When trigonal Ba₃Te₂Se (P-3m1, #164) is calculated with r2SCAN+rVV10 (remark: without LO-TO splitting), the top optical phonon is 141 cm-1. We ran r2SCAN + SOC on electrons in ε-VO(PO4) (Cc) and found that its highest power factor over relaxation time (300 K) is 15 ×10¹⁰ W/(m K² s), its highest power factor over relaxation time (600 K) is 27 ×10¹⁰ W/(m K² s) and its highest power factor over relaxation time (900 K) is 30 ×10¹⁰ W/(m K² s).